First-principles data

compound & space group & theory & energy separation between the two highest valence bands [eV] \\
\hline
rhombohedral K$_{3}$In$_{3}$SnBr$_{8}$ (potassium indium tin bromide) & No. 166 & r2SCAN+rVV10 & 0.00 \\
orthorhombic CH$_{3}$I & No. 62 & r2SCAN+rVV10 & 0.00 \\